First-principles data

| crystal | symmetry | case | method | remark | result |
|---|---|---|---|---|---|
| SbBN₂ | No. 11 | - | r2SCAN+D3(BJ) | doubtful | DOS near EF (about ±0.2 eV) 0.077 states/eV per atom |
| francium sodium lithium telluride Fr₂NaLiTe₂ | No. 115 | - | MVS | - | effective mass of electrons 0.59 m₀ |
| potassium nickel palladium telluride K₄NiPdTe₄ | No. 12 | - | MACE-MPA-0 (machine-learned potential) | - | formation energy -0.76 eV/atom |
| barium aluminum oxide BaAl₄O₇ | No. 15 | +2.4% [001] uniaxial strain | HSE06 hybrid DFT | - | computed min. direct gap 5.552 eV; ΔE vs. the undeformed cell 4.046 meV per atom; tension-positive uniaxial stress 3.997 GPa |
| yttrium hypocarbide electride | No. 166 | (101̄0)-plane biaxial strain: +1.5%, cell clamped out of plane | BEEF-vdW | - | DOS near EF (about ±0.2 eV) 0.907 states/eV per atom; ⟨vF⟩ 2.100 10⁵ m/s; ΔE vs. the undeformed cell 4.525 meV per atom; mean in-plane stress σ∥ (positive = tensile) 2.046 GPa |
| W2Mo2S5Te3 | P3m1 | - | PET-OMat-S+D3(BJ) (machine-learned potential) | without LO-TO splitting | highest optical phonon frequency at Γ 430 cm^-1 |
| scandium nickel aluminum silicide Sc₂Ni₄AlSi₃ | No. 115 | +1.12% [110]/[001] shear strain | MS-PBEl | - | computed energy band gap 0.00 eV |
| silver thallium manganese telluride AgTlMnTe₂ | No. 22 | at p = 1 GPa | PBEsol+DMFT | - | long-time d-shell moment in the paramagnet (maximum over sites) 4.771 Bohr magnetons; largest instantaneous d-shell magnetic moment 4.796 Bohr magnetons |
| Eu₄La₄Sb₃As | No. 38 | - | DFT (PBEsol) | - | magnetization M 2.44 μB/atom |
| intermetallic Gd₄PtHg₂Ga | No. 47 | -2.25% [010] uniaxial strain | DFT (PBEsol) | - | magnetization M 3.57 μB/atom |
| MgAl₂GeO₆ | No. 164 | (0001) biaxial strain, ε = -0.8% | r2SCANh | - | computed min. direct gap 1.710 eV |
| indium gallium aluminum arsenide InGa₃Al₃As₇ | No. 160 | (0001) biaxial strain, ε = -1.5% | r2SCAN+D4 | - | effective mass of electrons 0.09 m₀ |
| sodium aluminum sulfide NaAlS₂ | No. 166 | - | DFT (PBEsol) | doubtful: the cell is unstable against strain in DFT | stiffness matrix element C11 100.6 GPa; stiffness matrix element C12 28.84 GPa; stiffness matrix element C13 16.13 GPa; stiffness matrix element C33 176.6 GPa; stiffness matrix element C44 -24.00 GPa |
| HgIn₂PbI₃Cl | No. 1 | P1 chemical order, 40% hetero-pairs | WC | doubtful: it includes the strain energy of another functional's geometry | relative energy taking the Cm atomic ordering with 42% unlike-species pairs as zero 10.93 meV per atom |
| Pd3Au2AgPb2 | Amm2 | - | PET-OMat-S (machine-learned potential) | - | VRH shear modulus G 12.76 GPa; Hill Young's modulus EH 36.54 GPa; isotropic Poisson ratio (VRH) 0.432; vL (polycrystal) 2.817 km/s; transverse sound velocity vt of the polycrystalline aggregate 0.976 km/s; elastic Debye temperature θD 123.5 K |
| intermetallic Fe₂NiAl₃ | No. 123 | - | r2SCAN meta-GGA | - | power reflection coefficient at 589 nm 48.58 %; refractive index at a wavelength of 589 nm 2.535; Im(ñ) at 589 nm 2.688; refractive index at a wavelength of 193 nm 2.369; Im(ñ) at 193 nm 2.043 |